Simulation summary

Formula; System; Method; Shortest nonbonded B···S distance between adsorbate B and surface S [Å]; Largest Δr(B–Cl) upon adsorption [Å]
BCl3 adsorbed on a free monolayer of MoS2, with one top S in 16 missing; coverage 0.72 per nm², intact; r2SCAN+rVV10; 3.27; 0.005